We ran r2SCAN on Ta3GaC (Cmcm) and found that its stiffness coefficient c11 is 328 GPa, its stiffness coefficient c12 is 224 GPa, its stiffness coefficient c13 is 177 GPa, its stiffness coefficient c22 is 289 GPa, its stiffness coefficient c23 is 144 GPa and its stiffness coefficient c33 is 419 GPa.
When La4PS3 (I4/mmm) is calculated with r2SCAN+rVV10, the stiffness coefficient c11 is 205 GPa, the stiffness coefficient c12 is 25.2 GPa, the stiffness coefficient c13 is 25.5 GPa, the stiffness coefficient c33 is 205 GPa, the stiffness coefficient c44 is 29.0 GPa and the stiffness coefficient c66 is 29.5 GPa.
When VPtGe (P21/m) is calculated with r2SCAN, the stiffness coefficient c46 is 9.7 GPa.
When C₁₀H₁₀N₄O₂ (C2/c) is calculated with r2SCAN+rVV10, the stiffness coefficient c44 is 12.7 GPa, the stiffness coefficient c55 is 6.6 GPa, the stiffness coefficient c66 is 6.4 GPa, the stiffness coefficient c15 is 0.5 GPa, the stiffness coefficient c25 is 4.0 GPa and the stiffness coefficient c35 is 6.9 GPa.
We ran r2SCAN on Sr₂CaBiO₆ (P2₁/c) and found that its stiffness coefficient c11 is 166 GPa, its stiffness coefficient c12 is 77.7 GPa, its stiffness coefficient c13 is 69.6 GPa, its stiffness coefficient c22 is 163 GPa, its stiffness coefficient c23 is 69.4 GPa and its stiffness coefficient c33 is 156 GPa.
When CaPtInSn (Amm2) is calculated with r2SCAN, the stiffness coefficient c44 is 34.0 GPa, the stiffness coefficient c55 is 44.2 GPa and the stiffness coefficient c66 is 65.5 GPa.
When C₆H₁₂Cl₆N₈O₂P₆ (P1̄) is calculated with r2SCAN+rVV10, the stiffness coefficient c45 is 2.7 GPa, the stiffness coefficient c46 is 1.9 GPa and the stiffness coefficient c56 is 3.5 GPa.
We ran r2SCAN+U on AgMnO3 (Cmmm) (remark: elastically unstable) and found that its stiffness coefficient c44 is -5.2 GPa, its stiffness coefficient c55 is 59.5 GPa and its stiffness coefficient c66 is 117 GPa.
We ran r2SCAN on BaB2C2 (I4/mcm) and found that its stiffness coefficient c11 is 312 GPa, its stiffness coefficient c12 is 174 GPa, its stiffness coefficient c13 is 24.5 GPa, its stiffness coefficient c33 is 178 GPa, its stiffness coefficient c44 is 54.6 GPa and its stiffness coefficient c66 is 181 GPa.
We ran r2SCAN on Pb₄Zr₃TiO₁₂ (Pm) and found that its stiffness coefficient c44 is 54.4 GPa, its stiffness coefficient c55 is 69.0 GPa, its stiffness coefficient c66 is 59.6 GPa, its stiffness coefficient c15 is 15.3 GPa, its stiffness coefficient c25 is 10.3 GPa and its stiffness coefficient c35 is 16.2 GPa.
We ran r2SCAN on SrPdPtGe₂ (P4/nmm) and found that its stiffness coefficient c11 is 165 GPa, its stiffness coefficient c12 is 56.5 GPa, its stiffness coefficient c13 is 90.5 GPa, its stiffness coefficient c33 is 144 GPa, its stiffness coefficient c44 is 44.0 GPa and its stiffness coefficient c66 is 22.1 GPa.
We ran r2SCAN on ZrGaSi (Cmcm) and found that its stiffness coefficient c44 is 80.6 GPa, its stiffness coefficient c55 is 131 GPa and its stiffness coefficient c66 is 90.7 GPa.